Formula, Symmetry, System, Theory, Remark, Result
K3MnH5, I4/mcm, "neutral K vacancy (10-fold site), 36-atom cell", r2SCAN meta-GGA, not the ground state, net μ_spin per cell 19 μ_B; maximum spin magnetic moment on a single atom 3.646 μ_B
Sn2ZnO3, Pmmn, "sheet, 1 layer", rVV10, -, ΔH_f -1.25 eV per atom
Sc2PAs, "P4/mmm, No. 123", "neutral antisite arsenic on the phosphorus sublattice (As_P), 32-atom cell", v2-sregTM, -, DOS near E_F (about ±0.4 eV) 0.127 states/eV per atom
Sr2RuCo3Ge4, "C222, No. 21", "gold replacing cobalt (Au_Co) (site 2 of 3), 1 in 9", r2SCAN meta-GGA, -, DOS near E_F (about ±0.4 eV) 0.517 states/eV per atom; spin polarization around the Fermi energy -0.67 %; net μ_spin per cell 3.313 μ_B; maximum spin magnetic moment on a single atom 1.223 μ_B
Ge2C, "P2_1, No. 4", "neutral vacant carbon site (Va_C) (site 2 of 2), 24-atom cell, Ge-rich", DFT (PBEsol), -, defect formation enthalpy ΔH_f 1.77 eV
Rh2CuAgAl8, "P-1, No. 2", "neutral oxygen interstitial (O_i), 24-atom cell", N12, -, DOS near E_F (about ±0.4 eV) 0.266 states/eV per atom
IrRhIn2, Fm-3m, "(110) surface, 9.1 Å film", r²SCAN+SOC, -, work function 4.78 eV
Ir5Co, "P-62m, No. 189", "(10-10) slab, 16.1 Å film", rMS-RPBEl, not the ground state, work function 4.86 eV
Ga2SeS, "R3m, No. 160", -, r²SCAN+D3(BJ), -, unit-cell parameter a 3.667 Å; length of lattice vector c 23.63 Å; mass per unit volume 4.535 g/cc; average nearest-neighbor distance ⟨d_NN⟩ 2.392 Å; average interlayer distance d 7.876 Å
Ba3ScPb2O9, "P-3m1, No. 164", "neutral vacant barium site (Va_Ba) (site 2 of 2), 30-atom cell, from the pure elements", SevenNet-0 (machine-learned potential), -, defect formation enthalpy ΔH_f 9.10 eV
YCuSi, "P4/nmm, No. 129", "indium replacing silicon (In_Si), 1 in 8", HSE06 hybrid DFT, -, substitution energy 1.06 eV
Ge2Si5C5Sn2, "R3m, No. 160", "neutral antisite germanium on the tin sublattice (Ge_Sn) (site 1 of 2), 42-atom cell", GFN1-xTB (tight binding), -, DOS near E_F (about ±0.4 eV) 0.127 states/eV per atom
Ti2Mo6CN3, "C2, No. 5", "neutral antisite molybdenum on the titanium sublattice (Mo_Ti), 36-atom cell", DFT (PBEsol), -, DOS near E_F (about ±0.4 eV) 0.474 states/eV per atom
Sc3In2GaN6, P-3m1, "neutral N vacancy (next to 6 Sc), 36-atom cell, from the pure elements", r2SCAN meta-GGA, -, defect formation enthalpy ΔH_f 4.25 eV
SrPtIn, "P-62m, No. 189", "(10-10) slab, 19.7 Å film", r2SCAN meta-GGA, -, work function 2.49 eV
CaMg6Cu6, "C2/m, No. 12", -, optB88-vdW, -, DOS near E_F (about ±0.4 eV) 0.408 states/eV per atom